DFT results

## gaseous Ir(iPr-amd)(C2H4)⁺, doublet, cation of: (N,N'-diisopropylacetamidinato)(ethylene)iridium
ωB97X-D3(BJ) results
shortest Ir-N distance (center to ligand): 1.888 Å
longest Ir-N distance (center to ligand): 2.064 Å
shortest Ir-C distance (center to ligand): 2.119 Å
longest Ir-C distance (center to ligand): 2.132 Å
smallest C2H4-Ir-N angle: 114 degrees
largest C2H4-Ir-N angle: 178 degrees